monoclinic hafnium oxide, tin incorporated on the hafnium sublattice next to a lithium interstitial, 0 charge state, S = 1/2, symmetry close to C1 by HSE (remark: this charge is never the stable one) → sum of Hf atomic spin populations 0.07 electrons, sum of Li atomic spin populations 0.02 electrons, sum of O atomic spin populations 0.51 electrons, sum of Sn atomic spin populations 0.39 electrons